{"compound": "triclinic Na₆Cu₉(PO₄)₈", "space_group": "No. 2", "method": "DFT (r2SCAN)", "minimum phosphorus–oxygen bond distance d_min [Å]": 1.53, "minimum copper–oxygen bond distance d_min [Å]": 1.89, "minimum sodium–oxygen bond distance d_min [Å]": 2.22}
{"compound": "monoclinic CsAgScCl₆", "space_group": "No. 5", "method": "r2SCAN+rVV10", "minimum scandium–chlorine bond distance d_min [Å]": 2.41, "minimum silver–chlorine bond distance d_min [Å]": 2.46, "minimum cesium–chlorine bond distance d_min [Å]": 3.41}